Calculated properties

According to ωB97M-V//r2SCAN+rVV10, the ligand transfer F* + CCl4 → Cl* + CFCl3, which hands Cl to the added Zr atom (originally bonded to 6 F) on β-ZrF$_4$(100) bearing one additional ZrF$_4$ unit (surface unit cell of 1.54 nm²) (remark: not checked against measurements) has an adsorption energy before reaction (negative if bound) of -0.38 eV, a reaction energy (from the separated reactants to the separated products) of 0.26 eV, a reaction energy (from the separated reactants to the adsorbed products, before desorption) of -0.20 eV, a desorption energy of the gaseous product of 0.46 eV and a reaction energy (from the separated reactants to the separated products, in the surface's lowest form found) of 0.07 eV. According to HSE06 on r2SCAN geometries, an In atom (bonded to 6 O at 2.14 to 2.23 Å) in non-crystalline In-Ga oxide of metal composition In:Ga = 3:1 (melt-quench model no. 5, without defects) (remark: such values missed their lab check, which had only other elements; a learned potential made the glass; the sign means little, as η is near 1) has a quadrupole coupling C_Q of ¹¹⁵In of -48 MHz. According to r2SCAN meta-GGA, the O interstitial near the interfaces of a ZrO$_2$/SiO$_2$/Si(001) gate stack (1.5 Å into the amorphous SiO2 from interface 3, the second interface of SiO2 with ZrO2, bonded to 1 O + 1 Si at charge 0, bonded to 2 Si at charge -2, Fermi level at the VBM of Si, against O2 molecules) (remark: one site in one model; not checked against measurements) has a formation energy (charge 0) of 0.86 eV. According to r2SCAN meta-GGA, an O vacancy (charge +1) in amorphous In-Ga-Zn-O (In:Ga:Zn = 1:3:2) (remark: not checked against measurements; a learned potential made the glass; such forms are almost never the stable ones; some sites may ionize in a larger cell) has a standard deviation of the whole ESR pattern from In, Ga and H hyperfine splittings (mean over 36 sites) of 147.0 mT, a standard deviation of the whole ESR pattern from In, Ga and H hyperfine splittings (lowest of 36 sites) of 34.9 mT, a standard deviation of the whole ESR pattern from In, Ga and H hyperfine splittings (highest of 36 sites) of 495.9 mT and a scatter (1σ) of the standard deviation of the whole ESR pattern from In, Ga and H hyperfine splittings (over 36 sites) of 136.0 mT. At the RPBE//rev-vdW-DF2 level, the dissociation of adsorbed CoH(PF$_3$)$_4$ into adsorbed CoH(PF$_3$)$_3$ and PF$_3$ on the Co/Si-terminated CoSi(100) surface bearing 10.2 H atoms per nm² (1.56 nm² surface supercell) (remark: only an estimate, as no saddle converged; the reactant is unbound in this method, so this means little) shows an activation barrier from the adsorbed reactant of 3.42 eV. At the rev-vdW-DF2 level, Ni/Si-terminated NiSi(010) with one Si atom 3.3 Å below the surface replaced by Zn (c > a > b cell setting) shows a height of Zn above the clean surface's top atoms of -3.27 Å, a displacement of Zn from the lattice site of 0.08 Å, a distance from Zn to the nearest Ni of 2.39 Å, a distance from Zn to the nearest Si of 2.67 Å, a Bader charge of Zn of 0.28 e and a largest displacement of a host atom of 0.18 Å. According to rev-vdW-DF2//r2SCAN+rVV10, the etch step (*O)SiF3 + H(g) → *O• + SiHF3(g) (H• breaking the last Si-O back bond, from the Si side; once the site has reacted with 1 HF) on α-quartz SiO$_2$(0001) slab terminated with 9.7 fluorine atoms per nm² (1.44 nm² supercell) (remark: not checked against measurements) has an adsorption energy before reaction (negative if bound) of -0.04 eV, a reaction energy (from the separated reactants to the separated products) of 1.77 eV, a reaction energy (from the separated reactants to the adsorbed products, before desorption) of 1.38 eV and a desorption energy of the gaseous product of 0.39 eV. At the ωB97M-V//r2SCAN+rVV10 level, the reaction Hf(Me2amd)* + F* + H(Me2amd)(g) → Hf(Me2amd)2* + HF(g) (Me2amd = N,N'-dimethylacetamidinate) at the added Hf atom (originally bonded to 6 F) on HfF$_4$(100) with one added HfF$_4$ unit (surface unit cell of 1.52 nm²) (remark: not checked against measurements) shows a reaction energy of the ligand's uptake of -0.12 eV. According to RPBE//r2SCAN+rVV10, the reaction 1/2 H2(g) → H(surface) on H-covered Au(100) at a coverage of 8.9 H atoms/nm², starting from the clean surface (surface unit cell of 1.34 nm²) (remark: r2SCAN+rVV10 missed its lab check) has a mean reaction energy (from zero up to this coverage) of 0.27 eV and a mean reaction energy (from 5.9 per nm² up to this coverage) of 0.37 eV. According to PBEsol on r2SCAN geometries, an extra Pt atom in amorphous HfO2 (charge +4, Fermi level at mid-gap, mean over cells' lowest sites) (remark: not checked against measurements; a learned potential made the glass; the glass settled further in some cells) has a solution energy (against bulk Pt) of 5.51 eV and a solution energy (against a free Pt atom) of -0.91 eV. At the B3LYP-D4/C-PCM level, TS3 for Si–N cleavage by H$_3$PO$_4$ in the SiCN cluster model SiF$_3$-NHSi(CH$_3$)$_3$ in aqueous solution (3 further explicit waters, etchant at 1 mol/L, associative path; at this point: Si-O forms) shows a Si-N distance (bond to the leaving group) of 1.822 Å, a magnitude of the imaginary frequency of 74 cm-1, a Si-O distance (forming bond) of 2.876 Å and an angle between the forming bond and the bond to the leaving group of 175 degrees. At the r2SCAN+rVV10 level, the bcc W(110) / one sheet of h-BN / bcc W(110) junction (listed from the bottom up, matched at 7:9:7 surface cells, strained by up to 1.6%, each crystal's close-packed rows turned from the last one's by 6° then 6°, taking the sheet's zigzag rows) (remark: the same calculation in r2SCAN missed its lab check; an idealized interface; a layer is distorted or partly rebuilt) shows a work of adhesion (between the lower W and the h-BN) of 1.47 J/m². At the PBEsol ΔSCF on r2SCAN+rVV10 geometries level, a C atom (in CH3AlCl; bonded to 3 H and Al) of the adsorbed product of the step O-H* + AlMe2Cl → O-AlMeCl* + CH4 on hydroxylated (001) surface of monoclinic ZrO$_2$ with 7.5 bridging OH groups per nm² (at a coverage of 0.93/nm²) (remark: its lab check passed, but had no case like this; the product may have lower forms) shows a core-level C 1s binding energy (from the vacuum level of the adsorbate-free surface, calibrated to one measured line) of 288.05 eV. According to RPBE//rev-vdW-DF2, the reaction Ru(CH2CHCHCH2)(PhEt)(g) + 26/3 O3(g) → Ru(s) + 12 CO2(g) + 6 H2(g) + 2 H2O(g) (PhEt: ethylbenzene) (remark: this method missed its lab check, putting depositions too far uphill) has an electronic reaction energy of -64.60 eV, a reaction free energy with each gas at 1 bar (200 °C) of -71.61 eV, a reaction free energy with each gas at 1 bar (300 °C) of -72.93 eV and a reaction free energy with each gas at 1 bar (400 °C) of -74.25 eV. According to HSE06 on r2SCAN geometries, AlP (F-43m) with Ge replacing 3.12% of the P atoms (7.6×10²⁰ cm⁻³) (ordered doping, neutral -43m-symmetry centers, lattice parameters constrained to undoped r2SCAN values, excluding spin-orbit coupling) (remark: not checked against measurements; another form is close in energy, and other methods may prefer it; its carriers are neither clearly free nor bound) has a shift of the conduction band edge on doping (aligned at the host's cores) of 0.028 eV, a spectral weight kept by the conduction band edge of 99 % and a share of the conduction band edge on Ge of 1.2 %. At the DFT (PBEsol) level, As at the Cu(111)/TiN(111) coincidence interface with N-terminated TiN (one impurity atom per 0.66 nm², near-coincidence match of 4:3 surface cells, in-plane rotation 30°, misfit accommodated by straining TiN -2.4% and -2.4%) (remark: the same calculation in r2SCAN missed its lab check; an idealized interface, with no sites tried inside the TiN) shows a Rice-Wang change in the work of separation per solute atom (negative if embrittling) (solute on the TiN fracture surface) of -1.99 eV.